Calculated properties

We ran N12-SX on a free-standing 2D crystal of NiCuC₄N₄ and found that its electron affinity χ is 3.11 eV.
When the (100) face of Sc₂Cu₂Zn₃ (No. 12) (t_film = 8.3 Å) is calculated with HSE06 hybrid DFT, the D(E) averaged from about 0.2 eV below to about 0.2 eV above EF is 0.492 states/eV per atom.
When the neutral Si self-interstitial (Siᵢ) in Zr₃Ni₄Si₄ (No. 71) (periodic cell with 33 atoms) is calculated with r2SCAN meta-GGA, the largest displacement of a host atom is 1.084 Å.
When Ti₃O₄ (No. 139) is calculated with GFN1-xTB (tight binding), the D(E) averaged from about 0.4 eV below to about 0.4 eV above EF is 1.942 states/eV per atom.
We ran PET-OMat-S (machine-learned potential) on ordered Sc₀.₁Ga₀.₁Al₀.₈N (No. 12) and found that its bulk modulus B is 243 GPa.
When the (110) face of BaCu₄P₂ (No. 12) (t_film = 7.6 Å) is calculated with r2SCAN meta-GGA, the E_surf is 0.87 J m⁻².
When double perovskite Ba₂CdTeO₆ is calculated with r2SCAN meta-GGA, the E_f is -2.17 eV atom⁻¹.
When a neutral Co vacancy in Co2Ga2Sn (P-3m1) (30-atom cell, from the pure elements) is calculated with MACE-MPA-0 (machine-learned potential), the formation enthalpy is 0.21 eV.
When a Pt-on-Pd substitution (Pt_{Pd}) in cubic antiperovskite PdCu₃N (substitution level 1/8) is calculated with DFT (PBEsol), the substitutional energy is 0.38 eV.
We ran HSE06 hybrid DFT on NbPtAg₄ (No. 10) and found that its D(E) averaged from about 0.4 eV below to about 0.4 eV above EF is 0.510 states/eV per atom.
We ran SOGGA on the (101) face of HfTi₂Al₄ (No. 139) (t_film = 8.3 Å) and found that its D(E) averaged from about 0.2 eV below to about 0.2 eV above EF is 0.834 states/eV per atom.
We ran HSE06 hybrid DFT on a neutral vacant C site (Va_{C}) (site 2 of 5) in V₂Ti₂MoC₅ (No. 160) (40-atom cell, chemical potentials of the pure elements) (remark: doubtful: it includes the strain energy of another functional's geometry) and found that its formation enthalpy is -0.26 eV.
When MgCd₂Se₃ (No. 12) is calculated with HSE06 hybrid DFT, the computed band gap is 0.83 eV.
When AuCu₁₄Al (No. 38) is calculated with r2SCAN meta-GGA, the unit cell dimension a is 8.388 Å, the b lattice parameter is 5.140 Å and the lattice constant c is 8.940 Å.
When Sn substituting for As in BaCu4As2 (R-3m) (1 in 8) is calculated with rev-vdW-DF2, the D(E) averaged from about 0.4 eV below to about 0.4 eV above EF is 0.309 states/eV per atom.
We ran PBEsol+DMFT on a Ni-on-Al substitution (Ni_{Al}) in MnAl (No. 221) (substitution level 1/16) and found that its largest persistent d-electron local moment in the paramagnet is 2.133 μB and its maximum equal-time d-shell moment is 2.685 μB.
When the (001) face of MgCo₄Ge₆ (No. 121) (t_film = 4.3 Å) is calculated with PBEsol+DMFT, the computed band gap is 0.00 eV.
When the (010) face of ordered W₀.₅Mo₀.₅Ge₂ (No. 65) (t_film = 8.2 Å) is calculated with HSE06 hybrid DFT, the D(E) averaged from about 0.2 eV below to about 0.2 eV above EF is 0.374 states/eV per atom.
We ran r2SCAN meta-GGA on an Y-on-Sc substitution (Y_{Sc}) (site 3 of 4) in Sc₅Ga₃ (No. 12) (substitution level 1/20) and found that its substitutional energy is 0.02 eV.
When In₂Al₄As₃Sb₃ (No. 156) is calculated with r2SCAN meta-GGA, the unit cell dimension a is 4.284 Å and the lattice constant c is 21.07 Å.
When Fe₂MnGeN (No. 140) is calculated with HSE06 hybrid DFT (remark: doubtful: the run may have ended in a false, metastable or unconverged electronic or spin state), the maximum atom-resolved spin moment is 3.478 μB.
We ran r2SCAN meta-GGA on Li₄Ag₃ (No. 139) and found that its D(E) averaged from about 0.4 eV below to about 0.4 eV above EF is 0.299 states/eV per atom.
When Zr substituting for Y in Y2Co3Ge (R-3m) (1 in 8) is calculated with DFT (PBEsol), the substitutional energy is -0.25 eV.
We ran DFT-LDA on a Bi-on-Se substitution (Bi_{Se}) in 1T-VSe₂ (substitution level 1/18) (remark: doubtful: it includes the strain energy of another functional's geometry) and found that its substitutional energy is 1.48 eV.
When a neutral In vacancy in ZrCu9In2 (R-3m) (36-atom cell) is calculated with DFT (PBEsol), the D(E) averaged from about 0.4 eV below to about 0.4 eV above EF is 0.464 states/eV per atom.
We ran LAK on a Se-on-S substitution (Se_{S}) in BH₃S (No. 26) (substitution level 1/12) and found that its computed largest eigenvalue gap in the neighborhood of the Fermi level is 5.144 eV and its computed highest occupied to lowest unoccupied eigenvalue gap is 5.144 eV.
When Nb₄AgSnC₂ (No. 187) is calculated with HSE06 hybrid DFT (remark: doubtful: it includes the strain energy of another functional's geometry), the E_f is -0.43 eV atom⁻¹.
When BaCuSbSe₃ (No. 11) is calculated with DFT (PBEsol), the electron effective mass m* is 0.25 mₑ.
We ran DFT (PBEsol) on Mg substituting for Zn in BaSrPd2Zn2 (P-3m1) (1 in 8) and found that its D(E) averaged from about 0.4 eV below to about 0.4 eV above EF is 0.416 states/eV per atom.
When a neutral vacant Hg site (Va_{Hg}) (site 1 of 2) in Hg₂Zn₅Te₇ (No. 160) (periodic cell with 42 atoms) is calculated with r2SCAN meta-GGA, the average displacement of first-nearest-neighbor atoms away from the defect site is -0.327 Å and the largest displacement of a host atom is 0.377 Å.
We ran r2SCAN meta-GGA on a (001)-cut slab of MoIrAl (approximately 11 Å in thickness, {10-10}-oriented in the parent hexagonal frame, germanium in place of the outermost aluminum) and found that its D(E) averaged from about 0.2 eV below to about 0.2 eV above EF is 0.464 states/eV per atom.
We ran DFT (PBEsol) on a Ni-on-Fe substitution (Ni_{Fe}) in UFe₂B₆ (No. 71) (dopant: Ni, 16.7%) and found that its D(E) averaged from about 0.4 eV below to about 0.4 eV above EF is 0.756 states/eV per atom, its spin polarization around the Fermi energy is 14.61 %, its net spin magnetic moment per cell is 2.547 μB and its maximum atom-resolved spin moment is 0.653 μB.